Calculated properties

Crystal	Case	Theory	Remark	Result
a free-standing (101) film of 5 cation layers cut from polar orthorhombic (Pca21) HfO2	polar axis c, bare	one-shot HSE06 on r²SCAN+rVV10 orbitals and geometries	not checked against measurements; it may have no barrier to the lower form; only metastable; the k-mesh can miss a band edge	ionization potential (IP) on the positive-polarization side 6.16 eV; ionisation energy at the polarisation's negative face 7.36 eV; electron affinity χ of the positively poled surface 1.55 eV; electron affinity (EA) on the face with negative polarisation charge 2.75 eV; theoretical energy band gap (counting any surface states) 4.61 eV
a free-standing (-101) film of 8 cation layers cut from monoclinic (P21/c) ZrO2	with 3 HF taken up on each face per 35 Å² cell	one-shot HSE06 on r²SCAN+rVV10 orbitals and geometries	this method missed its lab check; sensitive to the arrangement of H; the k-mesh can miss a band edge	ionization energy from the bulk VBM averaged over both surfaces 8.71 eV
freestanding (011)-oriented monoclinic Hf<sub>0.5</sub>Zr<sub>0.5</sub>O<sub>2</sub> (P21/c) thin film with a thickness of 8 cation layers	alternating Hf/Zr layers, 2 substitution(s) of 2 F for one O per 38 Å² cell on each side	r²SCAN+rVV10	not checked against measurements; the k-mesh can miss a band edge	ionisation potential averaged over the two faces 9.68 eV; electron affinity averaged over both surfaces 5.28 eV; theoretical energy band gap (counting any surface states) 4.41 eV